Calculated properties

Compound, Space group, System, Functional, Result
silica, -, "knocked-on silicon atom, α-quartz phase, primary knock-on atom with 4 bonds to O, 180 atoms, T = 0 K, initial velocity along [-0.41 0.18 0.24 -1] at 51° to one of its bond vectors, aimed 1.2 Å off the O atom 1.1 Å ahead", r2SCAN molecular dynamics, peak kinetic energy of the most energetic secondary recoil for a primary recoil of 32.6 eV 2.3 eV; peak kinetic energy of the most energetic secondary recoil for a primary recoil of 35.7 eV 2.1 eV; peak kinetic energy of the most energetic secondary recoil for a primary recoil of 39.1 eV 2.1 eV; peak kinetic energy of the most energetic secondary recoil for a primary recoil of 42.8 eV 2.2 eV
antimony telluride, -, "knocked-on antimony atom, tetradymite, CN = 6 (Te), 140-atom cell, T = 0 K, r2SCAN+rVV10 cell parameters, knock-on direction ≈3° off [10-10] and 42° off the line to a bonded neighbour, straight path missing the Te atom 2.4 Å ahead by 2.1 Å", r2SCAN molecular dynamics, peak kinetic energy of the most energetic secondary recoil for a primary recoil of 6.91 eV 1.2 eV; peak kinetic energy of the most energetic secondary recoil for a primary recoil of 8.29 eV 1.4 eV; peak kinetic energy of the most energetic secondary recoil for a primary recoil of 9.09 eV 1.4 eV; peak kinetic energy of the most energetic secondary recoil for a primary recoil of 9.95 eV 1.7 eV
gallium nitride, No. 186, "knocked-on gallium atom, wurtzite phase, PKA bonded to 4 N, 192 atoms, T = 0 K, launched ~3° off [0001] and 3° off the vector to a bonded neighbor, aimed to miss the N atom 1.9 Å ahead by 0.1 Å", r2SCAN molecular dynamics, peak kinetic energy of the most energetic secondary recoil for a primary recoil of 35.7 eV 14.8 eV; peak kinetic energy of the most energetic secondary recoil for a primary recoil of 39.1 eV 16.5 eV; peak kinetic energy of the most energetic secondary recoil for a primary recoil of 42.8 eV 18.3 eV
aluminum fluoride, -, "knocked-on fluorine atom, α-AlF3, CN = 2 (Al), 176 atoms, 0 K, knock-on ~3° off a bond direction, heading into the bonded neighbour, 3° from the closest bond, θc = 124°, miss distance 0.1 Å to the Al atom 1.8 Å in front", r2SCAN molecular dynamics, peak kinetic energy of the most energetic secondary recoil for a primary recoil of 11.9 eV 6.7 eV; peak kinetic energy of the most energetic secondary recoil for a primary recoil of 17.2 eV 10.4 eV; peak kinetic energy of the most energetic secondary recoil for a primary recoil of 24.8 eV 16.2 eV; peak kinetic energy of the most energetic secondary recoil for a primary recoil of 29.7 eV 20.1 eV; peak kinetic energy of the most energetic secondary recoil for a primary recoil of 35.7 eV 24.9 eV; peak kinetic energy of the most energetic secondary recoil for a primary recoil of 42.8 eV 30.5 eV
WSe2, -, "recoiling W atom, 2H polytype, bonded to 6 Se, 150-atom cell at 0 K, at r2SCAN+rVV10's lattice, kicked about 3° off the line of one of its bonds, away from that neighbour, 42° from pointing at a bonded neighbour, 47° from the c axis, on a line that passes 1.4 Å from the Se atom 3.9 Å ahead", r2SCAN molecular dynamics, peak kinetic energy of the most energetic secondary recoil for a primary recoil of 6.91 eV 1.2 eV; peak kinetic energy of the most energetic secondary recoil for a primary recoil of 11.9 eV 3.8 eV; peak kinetic energy of the most energetic secondary recoil for a primary recoil of 14.3 eV 4.5 eV; peak kinetic energy of the most energetic secondary recoil for a primary recoil of 17.2 eV 4.6 eV; peak kinetic energy of the most energetic secondary recoil for a primary recoil of 20.6 eV 3.9 eV; peak kinetic energy of the most energetic secondary recoil for a primary recoil of 22.6 eV 4.2 eV
molybdenum disulfide, -, "knocked-on molybdenum atom, 2H, bonded to 6 S, 150-atom periodic cell, 0 K, lattice optimised with r2SCAN+rVV10, four-index PKA direction [0.69 0.31 -1 -0.51], 31° from the closest bond, path 1.2 Å from the S atom lying 2.1 Å ahead", r2SCAN molecular dynamics, peak kinetic energy of the most energetic secondary recoil for a primary recoil of 6.91 eV 1.6 eV; peak kinetic energy of the most energetic secondary recoil for a primary recoil of 11.9 eV 3.0 eV; peak kinetic energy of the most energetic secondary recoil for a primary recoil of 14.3 eV 3.6 eV; peak kinetic energy of the most energetic secondary recoil for a primary recoil of 17.2 eV 4.5 eV; peak kinetic energy of the most energetic secondary recoil for a primary recoil of 20.6 eV 5.5 eV; peak kinetic energy of the most energetic secondary recoil for a primary recoil of 22.6 eV 6.1 eV
IGZO, -, "knocked-on oxygen atom, layered structure with Ga/Zn ordering, lattice parameters b < a < c, bonded to 1 Ga and 3 In, 182-atom cell, 0 K, knock-on direction [-1 0.49 -0.37], 60° away from the nearest bond direction, path passing 0.8 Å from the Zn atom 3.7 Å ahead", r2SCAN molecular dynamics, peak kinetic energy of the most energetic secondary recoil for a primary recoil of 11.9 eV 1.6 eV; peak kinetic energy of the most energetic secondary recoil for a primary recoil of 14.3 eV 1.5 eV; peak kinetic energy of the most energetic secondary recoil for a primary recoil of 17.2 eV 3.8 eV; peak kinetic energy of the most energetic secondary recoil for a primary recoil of 18.8 eV 4.6 eV